r²SCAN predicts that a Zn atom (neighbours O at 1.87, 1.95 and 1.97 Å; nearest metal In at 2.98 Å; 2.03 Å from the defect) at an O vacancy (charge +1; the missing O was bonded to 1 In, 1 Ga and 1 Zn; nearest metals In at 1.8 Å, Zn at 2.0 Å, Ga at 2.8 Å, In at 3.6 Å and Zn at 4.0 Å) in low-density amorphous InGaZnO4 (4.75 g/cm³) (remark: not checked against measurements; a learned potential made the glass; the isotropic part lacks core polarization; this form is never the stable one in HSE06) has an isotropic ⁶⁷Zn hyperfine coupling of 31.2 MHz, a principal ⁶⁷Zn hyperfine value (smallest in size) of 23.7 MHz, a principal ⁶⁷Zn hyperfine value (middle in size) of 26.4 MHz and a principal ⁶⁷Zn hyperfine value (largest in size) of 43.6 MHz.

CCSD(T)//PBE0-D3(BJ) predicts that the gas-phase reaction ZnMe(OEt) → Zn(OEt) + Me (remark: the same calculation in ωB97M-V missed its lab check) has a bond dissociation enthalpy at 298 K of 325.5 kJ/mol.

PBE0-D3(BJ)//ωB97X-D3(BJ) predicts that the reactant complex of the gas-phase reaction Si(CH3)3(N(CH3)2) + B(OH)(OSiH3)2 → Si(CH3)3(OB(OSiH3)2) + HN(CH3)2 (singlet; second reactant: a molecular model of boron's hydroxyl; surface modeled: silica) (remark: not checked against measurements) has an enthalpy at 298 K relative to the separated reactants of -44.2 kJ/mol.

r2SCAN-D4//PBE0-D3(BJ) predicts that the gas-phase reaction GeI4 + H2S → GeI3(SH) + HI (remark: not checked against measurements) has a reaction enthalpy at 298 K of 29.6 kJ/mol.